NiPt3Te4 (Fmmm)
functional: DFT-LDA
density of states within about 0.2 eV of the Fermi level: 0.193 states/eV per atom